First-principles data

We ran PET-MAD-S 1.6 (machine-learned potential) on orthorhombic FPPbSn [Amm2] (remark: doubtful: it relaxed to a cell whose proportions differ from the given one's by over 8%) and found that its ΔE_f is -0.7 eV atom⁻¹. We ran LDA on monoclinic Pb₂SeTe [C2/m] (remark: doubtful: it includes the strain energy of another functional's geometry) and found that its ΔE_f is -0.4 eV atom⁻¹. When cubic NNb [Fm3̄m] is calculated with PBE (remark: doubtful: differences from other cells or methods may come from unequal k-meshes, smearings or other settings), the ΔE_f is -1.0 eV atom⁻¹. Experimentally, NNb (phase not stated) has a formation enthalpy of -246.86 kJ/mol (298 K). When triclinic O₉Sr₂V₃Y [P1] is calculated with PBE+U, the ΔE_f is -3.0 eV atom⁻¹. When monoclinic NbReV₂Zr₂ [C2/m] is calculated with PET-MAD-S 1.6 (machine-learned potential), the ΔE_f is -0.2 eV atom⁻¹. We ran r2SCAN on orthorhombic Ba₂F₃Ir₂N₃ [Fmm2] (remark: doubtful: it includes the strain energy of another functional's geometry) and found that its ΔE_f is -1.5 eV atom⁻¹. When Mo2Re2ZnAl [Cm] is calculated with PET-OMAD-S (machine-learned potential), the ΔE_f is 0.0 eV atom⁻¹. We ran MACE-MPA-0 (machine-learned potential) on hexagonal N₃Ta₂V [P6̄2m] and found that its ΔE_f is -1.0 eV atom⁻¹. When rhombohedral Li₂NbO₆Sb [R3̄] is calculated with PBEsol, the ΔE_f is -2.2 eV atom⁻¹. When rhombohedral Ge₇Si₃ [R3m] is calculated with SCAN (remark: doubtful: it includes the strain energy of another functional's geometry), the ΔE_f is 0.0 eV atom⁻¹. We ran vdW-DF-C09 on cubic CuNi [Pm3̄m] (remark: doubtful: it includes the strain energy of another functional's geometry) and found that its ΔE_f is 0.1 eV atom⁻¹. When perovskite F₃MnRb is calculated with PBEsol, the ΔE_f is -2.6 eV atom⁻¹. When orthorhombic KO₆ScZr₂ [Amm2] is calculated with SevenNet-l3i5 (machine-learned potential), the ΔE_f is -3.0 eV atom⁻¹. When hexagonal Pt₂Re₃V₃ [P6̄m2] is calculated with LDA, the ΔE_f is -0.2 eV atom⁻¹. When tetragonal AlCoRuTa [P4mm] is calculated with LDA, the ΔE_f is -0.5 eV atom⁻¹. When Ni7AuIn4 [P2/m] is calculated with r2SCAN+rVV10 (remark: doubtful: it includes the strain energy of another functional's geometry), the ΔE_f is -0.1 eV atom⁻¹. When hexagonal BN [P6̄m2] is calculated with MS2, the ΔE_f is 1.4 eV atom⁻¹. Experiment gives BN (phase not stated) a formation enthalpy of -252.4 kJ/mol (298 K). We ran PBE on tetragonal CrNd₂O₆V [P4/mmm] and found that its ΔE_f is -2.7 eV atom⁻¹. We ran PBE on CuInSnO4 [Pmc21] and found that its ΔE_f is -1.2 eV atom⁻¹. When CsFeTiF6 [Imma] is calculated with PBE+U, the ΔE_f is -3.2 eV atom⁻¹. We ran PBE on rhombohedral Mg₃O₄Zn [R3̄m] and found that its ΔE_f is -2.4 eV atom⁻¹. When cubic InS [Fm3̄m] is calculated with r2SCAN, the ΔE_f is -0.6 eV atom⁻¹. In experiments on InS (Pnnm), the formation enthalpy is -33 kcal/mol (298 K). We ran PBE on tetragonal MnPTa₄ [P4/mcc] and found that its ΔE_f is -0.4 eV atom⁻¹. We ran r2SCAN on monoclinic Al₁₀Cu₃PtRh [Pm] and found that its ΔE_f is -0.3 eV atom⁻¹.